Computed values

Calculations on an In atom (neighbours O at 2.08, 2.10, 2.14, 2.18 and 2.41 Å; nearest metal Zn at 3.23 Å; 2.12 Å from the defect) at an O vacancy (charge +2; the missing O was bonded to 1 In, 1 Ga and 1 Zn; nearest metals Ga at 1.9 Å, In at 2.1 Å, Zn at 2.3 Å, Zn at 3.2 Å and Zn at 3.3 Å) in amorphous 1:1:4 indium-gallium-zinc oxide with r²SCAN (remark: such values missed their lab check, which had only other elements; a learned potential made the glass; includes a lasting rearrangement of the glass) yield a quadrupole coupling C_Q of ¹¹⁵In of -187 MHz and a field-gradient asymmetry η of 0.65.
Calculations on polar orthorhombic (Pca21) Hf0.5Zr0.5O2 with Gd on 6.25% of the cation sites and compensating vacancies on 1.56% of the O sites ((001) film at -1% biaxial strain, one quasi-random Hf15Zr15Gd2O63 cell, uniform polarization reversal with oxygen crossing the cation planes, through Pbcm) with r²SCAN (remark: not checked against measurements) yield a switching barrier of 151.4 meV per formula unit, an energy of the reversed state relative to the start, with the dopants left in place of 3.6 meV per formula unit and a spontaneous polarization (half the charge switched along c) of 66.8 μC/cm².